First-principles data

formula; system; functional; remark; result
clean Cu(111) surface; "reaction RuO4 → RuO3* + O* at a full inhibitor layer of isopropanol (bound by iPrOH → C3H7O* + ½ H2; 3.4 per nm²), less one molecule per cell,, 1.48 nm² supercell, gas pressure 10 Pa"; transition-state theory on optB88-vdW//r2SCAN+rVV10; "not checked against measurements; the product can fall back, so it assumes a further step that takes 1 s; with estimated vibrations"; "lg(r_net / s⁻¹) per site, competing pathways excluded, T = 150 °C -3.6; lg(r_net / s⁻¹) per site, competing pathways excluded, T = 250 °C -2.8; lg(r_net / s⁻¹) per site, competing pathways excluded, T = 350 °C -2.2"
bare TiN(100); "reaction C4H10N* → C4H8 + NH2* at a full inhibitor layer of butylamine (bound by BuNH2 → C4H10N* + ½ H2; 5.6 per nm²), 1.78 nm² cell"; transition-state theory on rev-vdW-DF2//r2SCAN+rVV10; "r2SCAN+rVV10 missed its lab check on layers' densities and losses; with estimated vibrations"; "lg(r_net / s⁻¹) per site, competing pathways excluded, T = 150 °C -14.4; lg(r_net / s⁻¹) per site, competing pathways excluded, T = 250 °C -9.2; lg(r_net / s⁻¹) per site, competing pathways excluded, T = 350 °C -5.7; lg(r_net / s⁻¹) per site, competing pathways excluded, T = 450 °C -3.2"